Calculated properties

With HSEsol, we obtain for Ba5SrLa2In8 [I4/mmm] (remark: doubtful: the cell and its end members may not have kept one structure) a ΔE_mix vs. P4/mmm Sr3LaIn4 and P4/mmm Ba3LaIn4 of -5.005 meV/atom.